* amorphous SiO2 slab with an areal density of 4.1 OH per nm², etch step (*O)3Si(OH) + HF(g) → (*O)3SiF + H2O(g) (HF replacing OH), Si site, starting Si-O bonds (Å): 1.60, 1.63, 1.64, 1.64, cell 1.45 nm²: HSE06-D3(BJ)//r2SCAN+rVV10 (remark: r2SCAN+rVV10 missed its lab check on barriers; one patch of a glass that a learned potential made; one site of one small amorphous model; the surface is metastable, as it has a lower form) barrier height measured from the adsorbed state 1.36 eV